According to AM05, Pd6CuAu2Zn3 (space group Cmmm) (remark: doubtful: it includes the strain energy of another functional's geometry) has an enthalpy of mixing ΔH_mix from the P4/mmm end members Pd2AuZn and Pd2CuZn of 12.93 meV per atom.